Calculated properties

| formula | method | barrier to hole capture [eV] |
|---|---|---|
| Zn-doped GaN | HSE06 configuration-coordinate curves (equal parabolas), with PBE+U band edges corrected to HSE06 | 0.113 |